ZrNiAl-type ScRuSi, paired Ru-on-Sc and Sc-on-Ru antisites, charge: 0
functional: DFT (r2SCAN)
site-exchange energy for two neighboring atoms: 3.14 eV

Ba<sub>2</sub>CuO<sub>2</sub>Cl [R-3m, #166], paired Ba-on-Cu and Cu-on-Ba antisites, charge: 0
functional: DFT (r2SCAN)
remark: ends as another defect, in which an exchanged atom lies far from the site that it was given
site-exchange energy for two neighboring atoms: 2.23 eV

V<sub>2</sub>Ru<sub>3</sub>Zn [P4/mmm, #123], paired V-on-Zn and Zn-on-V antisites, charge: 0
functional: DFT (r2SCAN)
site-exchange energy for two neighboring atoms: 0.21 eV

InAl4Sb5 [Imm2], Al and In on each other's sites, charge: 0
functional: r²SCAN+rVV10
site-exchange energy for two neighboring atoms: 0.00 eV

CaV3O7 [Pnma], Ca and V on each other's sites, charge: 0
functional: r²SCAN+U
site-exchange energy for two neighboring atoms: 1.91 eV

Mg<sub>30</sub>CdZnO<sub>32</sub> [P4/mmm, #123], paired Cd-on-Mg and Mg-on-Cd antisites, charge: 0
functional: DFT (r2SCAN)
site-exchange energy for two neighboring atoms: -0.11 eV

Sr2GeO4 [Pna21], Ge and Sr on each other's sites, charge: 0
functional: DFT (r2SCAN)
site-exchange energy for two neighboring atoms: 5.86 eV

CuIr2O6 [P42/mnm], Cu and Ir on each other's sites, charge: 0
functional: DFT (r2SCAN)
site-exchange energy for two neighboring atoms: 0.60 eV

Ba<sub>4</sub>La<sub>2</sub>Cu<sub>6</sub>O<sub>13</sub> [Fmmm, #69], paired Ba-on-La and La-on-Ba antisites, charge: 0
functional: DFT (r2SCAN)
site-exchange energy for two neighboring atoms: 0.97 eV

GdMg<sub>2</sub> [Fd-3m, #227], paired Gd-on-Mg and Mg-on-Gd antisites, charge: 0
functional: DFT (r2SCAN)
site-exchange energy for two neighboring atoms: 0.83 eV

Gd<sub>3</sub>NbO<sub>7</sub> [Cmcm, #63], paired Gd-on-Nb and Nb-on-Gd antisites, charge: 0
functional: DFT (r2SCAN)
site-exchange energy for two neighboring atoms: 1.34 eV

YMo<sub>6</sub>Te<sub>8</sub> [R-3, #148], paired Te-on-Y and Y-on-Te antisites, charge: 0
functional: r²SCAN+rVV10
site-exchange energy for two neighboring atoms: 3.22 eV